Simulation summary

Lu3GaO6 (space group R-3) by SevenNet-l3i5 (machine-learned potential) => volume per atom 12.9 A^3/atom
W12TaMo (space group P-1) by r²SCAN => formation energy -0.04 eV atom⁻¹